## atomic H adsorbed on GaAs(100)-(2×2), ending in As-S pairs, coverage 0.78 per nm²
r2SCAN+rVV10 results
remark: a bond of the surface opens
shortest adsorbate–surface H–S distance: 1.37 Å

## atomic H adsorbed on a free monolayer of WS₂, coverage 0.72 per nm²
r2SCAN+rVV10 results
shortest adsorbate–surface H–S distance: 1.42 Å